Simulation summary

Within r2SCAN+rVV10, rhombohedral CaC₆ [R3̄m] is found to have a density of 2.59 g/cm³, a cohesive energy of 7.00 eV/atom and a states at Fermi level of 0.199 per eV per atom.
triclinic K₆TlP₃ [P1] was studied in r2SCAN+rVV10, where its density equals 2.75 g/cm³, its energy above competing phases equals 57 meV/atom and its cohesive energy equals 2.21 eV/atom.